{"compound": "Mg2Y2ZnAu3", "space_group": "I4mm", "method": "r²SCAN+SOC", "density of states N(E) averaged over approximately EF ± 0.2 eV [states/eV per atom]": 0.462}
{"compound": "W2N", "space_group": "P63/mmc", "system": "biaxially strained by +1.6% in the (0001) plane", "method": "OFR2", "cell volume per atom [A^3/atom]": 12.3}
{"compound": "orthorhombic ZnSiN2", "space_group": "Pna21", "method": "r²SCAN+D3(BJ)-ATM", "static dielectric constant κ": 9.2}
{"compound": "Fe2PdAl3", "space_group": "P-3m1", "method": "PBEsol", "longitudinal wave speed cL in a polycrystal [km s⁻¹]": 7.088, "transverse elastic wave velocity in the polycrystal [km s⁻¹]": 4.125, "ΘD (elastic) [K]": 591.5}